Calculated properties

Within PBE0-D3(BJ), gaseous AuMe3(CO) is found to have a shortest Au-C distance, centre to ligand of 1.972 Å, a maximum centre–ligand Au–C bond distance of 2.119 Å, an IAO atomic charge at the Au center of 1.06 e and a central-atom Au charge from Bader charge analysis of 0.50 e.

Within ωB97X-D3(BJ), gaseous AuMe3 (name: trimethylgold) is found to have a shortest center-to-ligand Au-C distance of 2.014 Å, a max. central atom-ligand distance d(Au-C) of 2.087 Å, a minimum C-Au-C angle of 90 ° and a widest angle at gold between two Au–C bonds of 177 °.